| formula | space group | functional | remark | magnetization M [μ_B/atom] |
|---|---|---|---|---|
| tetragonal BiNdO3 | P4/nmm | r2SCAN+U | 4f moments left out | 0.00 |
| tetragonal BeMg15O16 | P42/mmc | r2SCAN0 | - | 0.00 |